Q: What does r2SCAN ΔSCF give for a Zn atom (with a share of the trapped electrons; neighbours O at 1.95, 1.98 and 2.13 Å; nearest metal In at 2.72 Å; 1.77 Å from the defect) at an O vacancy (charge 0; the missing O was bonded to 3 In and 1 Zn; nearest metals Zn at 1.8 Å, In at 2.1 Å, In at 2.6 Å, In at 2.7 Å and Ga at 3.1 Å) in amorphous In-Ga-Zn-O (In:Ga:Zn = 4:2:3) (remark: not checked against measurements; a learned potential made the glass)?
A: The ΔEB(Zn 2p) with respect to the pristine-film Zn average is -0.16 eV.

Q: What does B2GP-PLYP-D3(BJ)//ωB97X-D3(BJ) give for the gas-phase dissociation HfOI2 → HfI2 + O (remark: not checked against measurements)?
A: The BDE(0 K) is 7.57 eV.

Task: estimate the optB88-vdW//r2SCAN+rVV10 result for the reaction Hf(NMe2)4 → Hf(NMe2)3* + NMe2* (with further changes of bonds; Hf(NMe2)4 = tetrakis(dimethylamido)hafnium) on hydroxylated wurtzite ZnO(0001), with 5.6 bridging OH per nm² (1.08 nm² cell) (remark: r2SCAN+rVV10 missed its lab check on barriers; crowded by its periodic images; includes a rearrangement of the surface; the polar slab has an unscreened field; the saddle may be that of another motion).
Answer: Ea from the adsorbed state 0.39 eV

Q: What does DFT (LDA) give for HfO2 in the tetragonal P42/nmc phase with 6.25% titanium substitution on the cation sublattice (clamped to the polar phase's (111) plane at +1% biaxial strain, in its own lowest orientation, one quasi-random Hf30Ti2O64 cell) (remark: the same calculation in r2SCAN+rVV10 missed its lab check; the tetragonal cell is distorted, and is tetragonal only on average)?
A: The film energy relative to the polar orthorhombic phase (Pca2_1) film is 51.7 meV per formula unit.

Q: What does DFT (r2SCAN) give for W (space group Im-3m) (under a constant hydrostatic pressure of 4 GPa, in tension along [111], other stresses relaxed, stress and strain counted from the hydrostatic state)?
A: The lowest normal-mode frequency of a small supercell at tensile strain ε = 22.5% (centre-of-mass translations omitted, negative for an unstable mode) is 2.32 THz.

Task: estimate the RPBE//r2SCAN+rVV10 result for the reaction Hf* + 4 F* + SiH4(g) → Hf vacancy + HfHF3(g) + SiH3F(g) at a top Hf atom (originally bonded to already come out onto the surface, 6.3 Å from its site, and has 6 F) on fluorinated (-111) facet of m-HfO2 carrying 18.3 F per square nanometre (in a rebuilt form of the surface, 1.31 nm² cell) (remark: r2SCAN+rVV10 missed its lab check on which materials etch; the surface has many rebuilt forms, and lower ones may exist; the surface is metastable, as it has a lower form).
Answer: overall reaction energy, normalized per atom removed 2.05 eV

Q: What does r2SCAN + T-matrix and Boltzmann transport give for a tin-on-aluminum substitution in α-alumina (charge -1, no free-carrier scattering, 1e20 defects/cm³, averaged over directions) (remark: this method missed its lab check on dopants that give free carriers; the defect's scattering is probably a little low; may not be converged in the phonon mesh)?
A: The lattice thermal conductivity κL at 300 K for a boundary mean free path of 20 nm is 10.3 W m⁻¹ K⁻¹, the lattice thermal conductivity κL at 300 K for a boundary mean free path of 100 nm is 15.5 W m⁻¹ K⁻¹ and the lattice thermal conductivity κL at 300 K for a boundary mean free path of 1000 nm is 21.8 W m⁻¹ K⁻¹.

Q: What does RPBE give for a 3-atom Mo cluster on Ru(0001) (lowest form found, unreacted with the surface) (remark: the same calculation in r2SCAN+rVV10 missed its lab check)?
A: The energy released per atom when isolated adatoms aggregate into the cluster (positive if exothermic) is 0.00 eV, the energy cost of splitting off one atom as an isolated adatom is 0.19 eV, the energy per atom above the bulk-metal reference is 0.85 eV and the cohesive energy per atom of the adsorbed cluster, including its bonding to the surface, vs. free atoms (positive = bound) is 4.80 eV.

Task: estimate the RPBE//rev-vdW-DF2 result for the reaction PH3* → PH2* + H* on Si-terminated NiSi2(111) (remark: not checked against measurements).
Answer: reaction energy relative to isolated adsorbed species, without coadsorbate interactions -0.65 eV

Task: estimate the hybrid DFT (HSE06) result for a-HfO2/a-In2O3 interface with a nearby oxygen vacancy (0.6 Å into the amorphous In2O3 from interface 1, total charge 0, reaction: the O vacancy + H2 → 2 H on its cations) (remark: one path at one site in one model; not checked against measurements).
Answer: forward barrier height 1.18 eV, activation energy of the reverse reaction 1.11 eV and energy of reaction (final minus initial state) 0.08 eV

Task: estimate the ωB97M-V//ωB97X-D3(BJ) result for gaseous Mo(NtBu)2(OH)2 (name: bis(tert-butylimido)dihydroxomolybdenum).
Answer: contribution of nitrogen 2p atomic orbitals to the molecular orbital that loses an electron on vertical ionization 70 %, contribution of carbon 2p atomic orbitals to the molecular orbital that loses an electron on vertical ionization 11 %, contribution of molybdenum 4d atomic orbitals to the molecular orbital that loses an electron on vertical ionization 6 %, contribution of oxygen 2p atomic orbitals to the molecular orbital that loses an electron on vertical ionization 5 % and RMS radius of the vertically ionized orbital 2.1 Å

Q: What does r2SCAN+rVV10 give for the reaction Si-C + H2 → Si-H + H-C of one molecule with one Si-C bond in amorphous SiOCN with 11% H (modelled as Si40O40N18C10H14) (at one 1.93 Å bond picked as typical, with the attacked Si bonded to 1 O, 1 N and 2 C, and the leaving C to 4 Si at angles of 102°, 107° and 113° to the bond) (remark: not checked against measurements; the glass is a bond-switching model)?
A: The energy of the pre-reaction complex relative to the gas-phase molecule and the bare glass is 1.80 eV.

Task: estimate the r2SCAN+rVV10 result for wurtzite AlN co-doped with Zn (8.33% of cation sites) and Sn (8.33% of cation sites) (stress-free, one quasi-random Al40Zn4Sn4N48 cell) (remark: this method missed its lab check).
Answer: squared thickness-mode coupling factor k_t² 7.1 %

Task: estimate the harmonic transition-state theory on optB88-vdW//rev-vdW-DF2 result for the reaction SiH4* + Cl* → SiH3* + HCl* on Rh(111) precovered with 4.0 Cl per nm² (1.01 nm² cell) (remark: the same calculation in rev-vdW-DF2 missed its lab check on clean surfaces' barriers; an adsorbed state may be short-lived; the saddle has no imaginary mode on a rigid slab; a lower path, on which other bonds change too, may exist; DFT didn't follow the whole path).
Answer: log10(k_rev/s⁻¹) at 300 °C, per site at unit coverages 6.3

Task: estimate the DFT (r2SCAN) result for an O atom (bonded to 2 In and 2 Ga; to 2 In and 1 Ga without the defect; 2.62 Å from the defect) at an O vacancy holding one H (charge -1; as H on metal; the missing O was bonded to 2 In and 1 Ga; nearest metals Ga at 1.6 Å, In at 1.9 Å, In at 2.3 Å, In at 3.2 Å and Zn at 3.3 Å) in amorphous In-Ga-Zn-O (In:Ga:Zn = 1:2:1) (remark: such values missed their lab check; a learned potential made the glass; metals trap two of the electrons, and in HSE06 such forms are almost never as stable as charge +1).
Answer: ¹⁷O quadrupole coupling C_Q (eQV_zz/h) -3.74 MHz and EFG asymmetry parameter η 0.30

Q: What does r2SCAN-D4//ωB97X-D3(BJ) give for the electron-attachment-induced cleavage of vapor-phase LuBr2 into neutral LuBr and the atomic bromine anion (remark: not checked against measurements)?
A: The thermochemical threshold at 0 K is 0.93 eV.